Compound & Space group & System & Method & Remark & Result \\
\hline
Ti$_2$NbTa$_2$C$_5$ & R3m, #160 & -3% [0001] uniaxial strain & MACE-MPA-0 (machine-learned potential) & - & strain energy 14.28 meV per atom; tension-positive uniaxial stress -14.01 GPa \\
tetragonal K2SnBr6 & P4/mnc & +2.4% biaxial strain in the (001) plane, other dimensions held & PBE+D3 & - & theoretical bandgap energy 1.09 eV \\
VAl3 & I4/mmm & on the lattice of TiAl3 & PBE & - & average distance from each atom to its closest neighbor 2.719 Å; mean bond length between the V site and its 12 nearest neighbours 2.831 Å \\
Sb2S3 & - & sheet, +2% uniaxial strain in its plane, at right angles to a shortest lattice vector & LDA & - & E$_{vac}$ − E$_{VBM}$ 5.56 eV \\
CuIn$_5$S$_4$Se$_4$ & Cmm2, #35 & - & r2SCAN & - & longest In bond length in the first coordination shell 2.658 Å \\
CuCr$_2$S$_2$Te$_2$ & Cm, #8 & -1.5% biaxial strain parallel to (100) & MACE-MPA-0 (machine-learned potential) & - & volume per atom 20.6 A^3/atom \\
CuInAsCl & I2$_1$2$_1$2$_1$, #24 & - & LDA & - & volume per atom 23.4 A^3/atom \\
Y2ZnP2Br2 & R3m & - & PET-OMat-S (machine-learned potential) & - & bulk elastic modulus 34 GPa \\
alumina & R$\bar{3}$, #148 & uniaxial ε_[0001] = +2%, ε$_⊥$ = 0 & rigid-ion Morse (force field) & - & strain energy 3.790 meV per atom; tension-positive uniaxial stress 6.935 GPa \\
Al6N5P & P3m1 & - & PBEsol & - & volume per atom 11.7 A^3/atom \\
Al$_3$GaN$_2$As$_2$ & Fmm2, #42 & +4.5% shear deformation between [001] and [010] & PBE & - & electronic density of states near the Fermi level (within about 0.2 eV) 0.159 states/eV per atom; strain energy 7.231 meV per atom; shear stress τ 3.153 GPa \\
half-Heusler lanthanum platinum bismuthide & - & - & LAK & without LO-TO splitting & highest phonon wavenumber at q = 0 (without LO–TO splitting) 121 cm^-1 \\
Ru$_3$CN$_2$ & Amm2, #38 & - & PBEsol & - & volume per atom 10.3 A^3/atom \\
WMo3S8 & - & sheet & PBE & doubtful & hole effective mass (harmonic mean over directions) 2.796 m_0 \\
In6TeSSe4 & - & sheet, +3.2% uniaxial strain in its plane, at right angles to a shortest lattice vector, other dimensions held & PBEsol & doubtful & E$_{vac}$ − E$_{VBM}$ 5.57 eV \\
Ca$_2$ZrHfO$_6$ & P4mm, #99 & - & PBE & - & volume per atom 14.3 A^3/atom \\